Simulation summary

## gaseous AlH2(PH3)⁺, cation of: dihydrido(phosphine)aluminium
ωB97M-V//ωB97X-D3(BJ) results
ground-state spin multiplicity: 1

## gaseous hmds⁺, rearranged, cation of: bis(trimethylsilyl)aminyl radical
ωB97M-V//ωB97X-D3(BJ) results
ground-state spin multiplicity: 1

## gaseous Pb(NMe2)
ωB97M-V//PBE0-D3(BJ) results
ground-state spin multiplicity: 2

## gaseous SnMe(NH2), name: amido(methyl)tin
ωB97M-V//ωB97X-D3(BJ) results
ground-state spin multiplicity: 1